At the r2SCAN meta-GGA level, LiAgCu2Se2 [P4mm] shows a volume per atom of 17 Å^3/atom. According to r2SCAN meta-GGA, EuIrAl3 [I4mm, no. 107] has a formation energy per atom of -0.6 eV atom⁻¹.